Calculated properties

| Formula | Case | Theory | Remark | Initial-state oxygen 1s core-electron binding energy minus its mean value in the film without defects [eV] | Initial-state oxygen 1s core-electron binding energy minus that of the same atom without the defect [eV] |
|---|---|---|---|---|---|
| a-InGaZnO₄ model prepared by cooling at 270 K/ps | O atom (bonded to 2 Ga; 3.40 Å from the defect) at an O vacancy (charge +2; the missing O was bonded to 1 In and 2 Ga; nearest metals Ga at 1.6 Å, Ga at 2.1 Å, In at 2.3 Å, In at 3.3 Å and Zn at 3.6 Å) | r²SCAN | not checked against measurements; a learned potential made the glass; includes a lasting rearrangement of the glass; without the cell's charged background, about 0.2 eV higher per unit of positive charge; with the core hole its sign may differ | -0.41 | 0.25 |